Na2RaCdSb2 (Pmc21) by DFT (PBEsol) => V/N 31.6 A^3/atom